DFT results

compound, symmetry, case, method, remark, result
molybdenum vacancy on the (110)-oriented surface of C11b-structured MoSi2 terminated by both Mo and Si atoms, -, ideal bulk-truncated surface, PBEsol + transition-state theory with r2SCAN vibrations, the same calculation in r2SCAN missed its lab check on pure metals' adatoms; a lower path may exist; this ideal face wouldn't be stable in equilibrium, log10 of the defect's own diffusion coefficient in cm²/s at 300 °C (across [-110]) -23.2
NiSi2 (nickel disilicide), Fm-3m, V_Ni-V_Si divacancy, RPBE + transition-state theory with r2SCAN vibrations, "the same calculation in r2SCAN missed its lab check on diffusion in compounds; an unusually large prefactor, for which the harmonic approximation is untested", log10 of the defect's own diffusion coefficient in cm²/s at 300 °C -12.3
adatom of tungsten on the C11b-phase WSi2(103) surface terminated by both Si and W atoms, -, ideal bulk-truncated surface, RPBE + transition-state theory with r2SCAN vibrations, the same calculation in r2SCAN missed its lab check on pure metals' adatoms; its lowest form is W on Si's site plus Si adatom; a lower path may exist; may not be converged with the cell's size; this ideal face wouldn't be stable in equilibrium, "log10 of the defect's own diffusion coefficient in cm²/s at 300 °C (across [010]) -15.4; log10 of the surface mass-transport diffusivity δD in cm³/s at 100 °C (across [010], stoichiometric crystal) -50.6; log10 of the surface mass-transport diffusivity δD in cm³/s at 300 °C (across [010], stoichiometric crystal) -35.7; log10 of the surface mass-transport diffusivity δD in cm³/s at 400 °C (across [010], stoichiometric crystal) -31.6"
LuSi, Cmcm, interstitial Lu, r2SCAN + transition-state theory with r2SCAN vibrations, this method missed its lab check on diffusion in compounds; its lowest form is Lu on Si's site plus Si interstitial, log10 of the defect's own diffusion coefficient in cm²/s at 300 °C (along b) -16.5